Relaxed structures from a DFT study of atomic N adsorbed on Ru(0001) precovered with 5.9 CH3 per nm²

They can include metastable forms and reference structures, such as a clean host or a free molecule. Learned potentials proposed many of the starting structures, and made any amorphous part.

A slab (C6H18NRu64), relaxed in rev-vdW-DF2 with the first 32 atoms held:
89
Lattice="10.8425 0 0 -5.4212 9.3898 0 0 0 22.5" pbc="T T F"
Ru 0 1.565 6
Ru 2.711 1.565 6
Ru 5.421 1.565 6
Ru 8.132 1.565 6
Ru -1.355 3.912 6
Ru 1.355 3.912 6
Ru 4.066 3.912 6
Ru 6.777 3.912 6
Ru -2.711 6.26 6
Ru 0 6.26 6
Ru 2.711 6.26 6
Ru 5.421 6.26 6
Ru -4.066 8.607 6
Ru -1.355 8.607 6
Ru 1.355 8.607 6
Ru 4.066 8.607 6
Ru 1.355 0.783 8.138
Ru 4.066 0.783 8.138
Ru 6.777 0.783 8.138
Ru 9.487 0.783 8.138
Ru 0 3.13 8.138
Ru 2.711 3.13 8.138
Ru 5.421 3.13 8.138
Ru 8.132 3.13 8.138
Ru -1.355 5.477 8.138
Ru 1.355 5.477 8.138
Ru 4.066 5.477 8.138
Ru 6.777 5.477 8.138
Ru -2.711 7.825 8.138
Ru 0 7.825 8.138
Ru 2.711 7.825 8.138
Ru 5.421 7.825 8.138
Ru 4.069 8.594 10.24
Ru 0.004 1.549 10.283
Ru 2.725 1.56 10.252
Ru 5.429 1.556 10.262
Ru 8.135 1.556 10.289
Ru -1.356 3.918 10.259
Ru 1.361 3.925 10.264
Ru 4.065 3.9 10.262
Ru 6.788 3.909 10.264
Ru 0.015 6.245 10.267
Ru -2.708 6.258 10.264
Ru 2.701 6.261 10.272
Ru 5.434 6.273 10.284
Ru -4.077 8.607 10.267
Ru -1.349 8.613 10.265
Ru 1.374 8.618 10.277
Ru 1.425 0.802 12.34
Ru 4.042 0.819 12.34
Ru -0.017 3.123 12.316
Ru 2.701 3.09 12.323
Ru 8.168 3.119 12.344
Ru 5.435 3.167 12.315
Ru 4.089 5.42 12.31
Ru -1.36 5.529 12.333
Ru -2.698 7.803 12.34
Ru -0.01 7.797 12.321
Ru 6.714 0.799 12.379
Ru 9.496 0.875 12.41
Ru 1.392 5.476 12.388
Ru 6.736 5.468 12.352
Ru 2.656 7.793 12.377
Ru 5.498 7.806 12.381
N 4.079 8.563 13.387
C -1.379 7.051 14.049
C 2.708 1.58 14.084
C -1.331 2.436 14.085
C 5.422 4.676 14.06
H -0.43 3.037 14.406
H 8.617 3.054 14.403
C 6.597 0.746 14.528
H 1.81 1.054 14.503
H 3.598 1.073 14.53
H 2.688 2.613 14.512
H 5.42 3.646 14.498
H 4.535 5.206 14.487
H 6.321 5.193 14.494
C 1.557 5.502 14.537
H -1.402 6.016 14.482
H -0.472 7.544 14.478
H -2.27 7.578 14.483
H 9.496 1.538 14.729
H 7.43 0.121 14.887
H 5.658 0.316 14.91
H 2.355 4.842 14.908
H 1.765 6.522 14.901
H 6.703 1.757 14.951
H 0.606 5.161 14.974

A slab (C6H18NRu64), relaxed in rev-vdW-DF2 with the first 32 atoms held:
89
Lattice="10.8425 0 0 -5.4212 9.3898 0 0 0 22.5" pbc="T T F"
Ru 0 1.565 6
Ru 2.711 1.565 6
Ru 5.421 1.565 6
Ru 8.132 1.565 6
Ru -1.355 3.912 6
Ru 1.355 3.912 6
Ru 4.066 3.912 6
Ru 6.777 3.912 6
Ru -2.711 6.26 6
Ru 0 6.26 6
Ru 2.711 6.26 6
Ru 5.421 6.26 6
Ru -4.066 8.607 6
Ru -1.355 8.607 6
Ru 1.355 8.607 6
Ru 4.066 8.607 6
Ru 1.355 0.783 8.138
Ru 4.066 0.783 8.138
Ru 6.777 0.783 8.138
Ru 9.487 0.783 8.138
Ru 0 3.13 8.138
Ru 2.711 3.13 8.138
Ru 5.421 3.13 8.138
Ru 8.132 3.13 8.138
Ru -1.355 5.477 8.138
Ru 1.355 5.477 8.138
Ru 4.066 5.477 8.138
Ru 6.777 5.477 8.138
Ru -2.711 7.825 8.138
Ru 0 7.825 8.138
Ru 2.711 7.825 8.138
Ru 5.421 7.825 8.138
Ru 1.368 3.912 10.245
Ru -2.701 6.251 10.233
Ru 1.368 8.604 10.25
Ru 0.001 1.558 10.264
Ru 2.721 1.571 10.263
Ru 5.431 1.563 10.257
Ru 8.13 1.566 10.274
Ru -1.366 3.914 10.281
Ru 4.067 3.899 10.263
Ru 6.783 3.917 10.264
Ru -0.003 6.258 10.272
Ru 2.718 6.266 10.268
Ru 5.443 6.272 10.284
Ru -4.065 8.589 10.285
Ru -1.356 8.595 10.279
Ru 4.077 8.602 10.284
Ru 6.756 0.739 12.322
Ru 1.389 0.763 12.325
Ru 4.041 0.772 12.324
Ru 9.465 0.809 12.334
Ru 2.687 3.149 12.336
Ru 5.432 3.149 12.329
Ru 0.044 3.172 12.322
Ru 1.349 5.441 12.341
Ru 4.108 5.459 12.319
Ru 0.065 7.836 12.336
Ru 2.685 7.846 12.34
Ru 8.169 3.039 12.362
Ru 6.715 5.425 12.404
Ru -1.303 5.452 12.373
Ru -2.705 7.908 12.403
Ru 5.364 7.857 12.395
N -2.659 6.232 13.406
C 2.743 0.101 14.088
C 1.441 3.925 14.08
C 5.371 4.61 14.082
C 1.337 8.573 14.08
C 8.77 2.169 14.259
H 1.841 0.696 14.415
H 3.637 0.712 14.413
H 9.279 1.158 14.373
H 5.288 3.525 14.398
H 4.406 5.093 14.41
H 6.724 0.216 14.503
H 2.372 3.414 14.458
H 1.468 4.959 14.51
C 5.253 7.908 14.54
H 0.453 8.035 14.51
H 2.24 8.077 14.515
H 0.588 3.403 14.563
H 6.162 5.05 14.712
H -2.673 8.579 14.708
H 7.822 2.052 14.808
H -1.426 2.871 14.807
H 4.359 7.395 14.928
H 6.146 7.383 14.914
H 5.258 8.933 14.939

A slab (C6H18NRu64), relaxed in rev-vdW-DF2 with the first 32 atoms held:
89
Lattice="10.8425 0 0 -5.4212 9.3898 0 0 0 22.5" pbc="T T F"
Ru 0 1.565 6
Ru 2.711 1.565 6
Ru 5.421 1.565 6
Ru 8.132 1.565 6
Ru -1.355 3.912 6
Ru 1.355 3.912 6
Ru 4.066 3.912 6
Ru 6.777 3.912 6
Ru -2.711 6.26 6
Ru 0 6.26 6
Ru 2.711 6.26 6
Ru 5.421 6.26 6
Ru -4.066 8.607 6
Ru -1.355 8.607 6
Ru 1.355 8.607 6
Ru 4.066 8.607 6
Ru 1.355 0.783 8.138
Ru 4.066 0.783 8.138
Ru 6.777 0.783 8.138
Ru 9.487 0.783 8.138
Ru 0 3.13 8.138
Ru 2.711 3.13 8.138
Ru 5.421 3.13 8.138
Ru 8.132 3.13 8.138
Ru -1.355 5.477 8.138
Ru 1.355 5.477 8.138
Ru 4.066 5.477 8.138
Ru 6.777 5.477 8.138
Ru -2.711 7.825 8.138
Ru 0 7.825 8.138
Ru 2.711 7.825 8.138
Ru 5.421 7.825 8.138
Ru 4.078 8.601 10.228
Ru 0.004 1.554 10.282
Ru 2.723 1.565 10.254
Ru 5.425 1.555 10.265
Ru 8.131 1.551 10.284
Ru -1.351 3.922 10.252
Ru 1.366 3.916 10.265
Ru 4.058 3.901 10.267
Ru 6.783 3.906 10.256
Ru -0.004 6.241 10.268
Ru -2.696 6.254 10.264
Ru 2.708 6.267 10.273
Ru 5.417 6.271 10.278
Ru -4.068 8.607 10.287
Ru -1.352 8.612 10.275
Ru 1.382 8.623 10.283
Ru 1.418 0.808 12.345
Ru 4.04 0.808 12.342
Ru -0.025 3.133 12.326
Ru 2.698 3.099 12.341
Ru 8.17 3.123 12.331
Ru 5.425 3.161 12.311
Ru 4.081 5.411 12.324
Ru 1.358 5.505 12.344
Ru 6.721 5.463 12.322
Ru 0.052 7.824 12.304
Ru 6.716 0.828 12.388
Ru 9.493 0.872 12.399
Ru -1.402 5.534 12.367
Ru -2.722 7.777 12.357
Ru 2.651 7.784 12.397
Ru 5.481 7.805 12.378
N 4.124 8.59 13.402
C 2.713 1.581 14.075
C -1.325 2.472 14.082
C 5.358 4.666 14.064
C 1.392 6.99 14.091
C -1.992 6.417 14.26
H -2.508 7.441 14.347
H -0.43 3.085 14.405
H 8.621 3.072 14.416
H 4.423 5.165 14.446
H 1.233 5.906 14.39
H 0.476 7.542 14.421
C 6.607 0.889 14.535
H 1.817 1.069 14.511
H 3.606 1.072 14.517
H 2.706 2.625 14.489
H 5.34 3.632 14.491
H 6.201 5.199 14.555
H 9.523 1.558 14.701
H 2.209 7.36 14.733
H -2.682 5.741 14.787
H 7.49 0.347 14.91
H 5.705 0.393 14.924
H 6.632 1.913 14.937
H -1.091 6.538 14.877

A slab (C6H18NRu64), relaxed in rev-vdW-DF2 with the first 32 atoms held:
89
Lattice="10.8425 0 0 -5.4212 9.3898 0 0 0 22.5" pbc="T T F"
Ru 0 1.565 6
Ru 2.711 1.565 6
Ru 5.421 1.565 6
Ru 8.132 1.565 6
Ru -1.355 3.912 6
Ru 1.355 3.912 6
Ru 4.066 3.912 6
Ru 6.777 3.912 6
Ru -2.711 6.26 6
Ru 0 6.26 6
Ru 2.711 6.26 6
Ru 5.421 6.26 6
Ru -4.066 8.607 6
Ru -1.355 8.607 6
Ru 1.355 8.607 6
Ru 4.066 8.607 6
Ru 1.355 0.783 8.138
Ru 4.066 0.783 8.138
Ru 6.777 0.783 8.138
Ru 9.487 0.783 8.138
Ru 0 3.13 8.138
Ru 2.711 3.13 8.138
Ru 5.421 3.13 8.138
Ru 8.132 3.13 8.138
Ru -1.355 5.477 8.138
Ru 1.355 5.477 8.138
Ru 4.066 5.477 8.138
Ru 6.777 5.477 8.138
Ru -2.711 7.825 8.138
Ru 0 7.825 8.138
Ru 2.711 7.825 8.138
Ru 5.421 7.825 8.138
Ru 2.723 1.567 10.244
Ru 4.064 8.593 10.228
Ru 0.002 1.546 10.273
Ru 5.425 1.553 10.254
Ru 8.133 1.554 10.284
Ru -1.358 3.921 10.265
Ru 1.367 3.924 10.266
Ru 4.066 3.905 10.263
Ru 6.783 3.903 10.258
Ru -2.703 6.251 10.268
Ru 0.007 6.253 10.254
Ru 2.714 6.256 10.277
Ru 5.421 6.275 10.29
Ru -4.081 8.601 10.284
Ru -1.342 8.606 10.276
Ru 1.369 8.611 10.28
Ru 1.429 0.833 12.326
Ru 4.036 0.814 12.328
Ru -0.025 3.113 12.311
Ru 2.709 3.106 12.33
Ru 8.173 3.111 12.339
Ru 5.431 3.158 12.306
Ru 4.088 5.411 12.338
Ru 6.755 5.425 12.323
Ru -1.327 5.498 12.347
Ru -2.739 7.835 12.339
Ru 0.027 7.788 12.342
Ru 6.71 0.795 12.374
Ru 9.495 0.857 12.396
Ru 1.338 5.499 12.359
Ru 2.684 7.793 12.37
Ru 5.531 7.804 12.456
N 4.02 8.576 13.418
C 2.745 1.648 14.083
C -1.339 2.45 14.087
C 5.401 4.577 14.06
C -0.003 6.252 14.067
C -4.106 7.822 14.282
H -2.959 7.846 14.33
H -0.442 3.044 14.425
H 8.606 3.056 14.414
C 6.578 0.735 14.523
H 3.633 1.136 14.526
H 1.845 1.185 14.544
H 2.767 2.705 14.467
H 5.337 3.552 14.504
H 6.321 5.032 14.498
H 4.523 5.151 14.467
H -0.921 5.735 14.465
H 0.878 5.718 14.51
H -0.006 7.276 14.516
H 9.489 1.531 14.698
H -4.416 8.726 14.824
H 7.436 0.143 14.881
H 5.655 0.26 14.89
H 6.47 6.943 14.882
H 6.636 1.747 14.953
